Calculations on Li3AgGa2Al3 in P-62m with DFT-r2SCAN yield an average volume per atom of 16.0 Å³ per atom.